First-principles data

PBE predicts that a sheet of VSeTe has a largest spin moment on one atom of 1.063 μB.